{"compound": "mono-Cl-terminated Si(100)-(2×1) (one Cl bonded to each dimer atom)", "system": "etch step (*Ge)SiCl3 + *Si-Cl → *Ge-*Si + SiCl4(g), where the two that stay were already bonded before the step (SiCl4 leaving, with a neighbour's Cl; once the site has reacted with 2 Cl2; Ge in place of two of the site's Si neighbours), lateral cell area of 1.18 nm²", "method": "HSE06-D3(BJ)//r2SCAN+rVV10", "remark": "r2SCAN+rVV10 missed its lab check on desorption; a better way to the gas may need less; includes the strain of a crowded layer", "energy to desorb the gaseous product [eV]": 0.15}
{"compound": "amorphous Ta2O5 network", "system": "reaction Ta-O + CH3OH → Ta-OCH3 + H-O of one molecule with one Ta-O bond, in the pre-reactive complex formed at one typical 2.03 Å bond, where the Ta to be attacked has 6 O neighbours in the host and the leaving O binds 3 Ta at 130° and 135° to that bond", "method": "r2SCAN+rVV10", "remark": "a learned potential made the glass; other bonds change too", "interatomic distance from the attacked Ta center to the leaving-group O [Å]": 2.05, "distance between the attacked Ta and the O of the molecule [Å]": 4.15, "internuclear distance r from the transferred H to the O of the attacking molecule [Å]": 0.99, "distance between the leaving-group oxygen and the transferring hydrogen [Å]": 3.65}